r2SCAN+rVV10 predicts that P-4m2 AlGaAs2(001) [zincblende (100)] on P-43m Cu3VSe4(100) has a shortest distance across of 2.34 Å.
r2SCAN+rVV10 gives Hf₅Te₄(110) (I4/m) deposited on B₄C(010) (Cm) a shortest distance across of 2.16 Å.
r2SCAN+rVV10 gives Ta(100) (Im3̄m) deposited on CdF₂(111) (Fm3̄m), coincidence cell 3 a shortest distance across of 2.13 Å and an interface dipole of -0.500 eV.
r2SCAN+rVV10 gives Ir₄Si₅(100) (P2₁/m) deposited on RbSmO₂(0001) (R3̄m) a shortest distance across of 3.44 Å and an interface dipole of 3.05 eV.
r2SCAN+rVV10 gives P4/mmm FePd(100) on I-42d ZnGeP2(110) a shortest distance across of 2.25 Å and an interface dipole of -0.827 eV.
r2SCAN+rVV10 predicts that Pt(100) (Fm3̄m) deposited on SrBi₂Ta₂O₉(100) (Cmc2₁) has a shortest distance across of 2.01 Å and an interface dipole of -0.578 eV.
r2SCAN+rVV10 gives TaN(100) (Fm3̄m) deposited on LiO(101̄2) (P6₃/mmc) a shortest distance across of 1.78 Å and an interface dipole of -1.50 eV.
r2SCAN+rVV10 gives F-43m ZnSe(111)A on P-421m BaS3(100) a shortest distance across of 2.38 Å.
r2SCAN+rVV10 predicts that SrHg(110) (Pm3̄m) deposited on NaCl(110) (Fm3̄m), coincidence cell 3 has a shortest distance across of 3.02 Å and an interface dipole of 0.903 eV.
r2SCAN+rVV10 gives P-6m2 MoP(10-10) on 4H SiC(10-10) a shortest distance across of 1.87 Å and an interface dipole of 0.632 eV.
r2SCAN+rVV10 gives PrH₂(111) (Fm3̄m) deposited on BAs(111)B (F4̄3m) a shortest distance across of 2.92 Å.
r2SCAN+rVV10 predicts that MgB₂(101̄1) (P6/mmm) deposited on ZnS(110) (F4̄3m) has a shortest distance across of 1.97 Å and an interface dipole of -1.11 eV.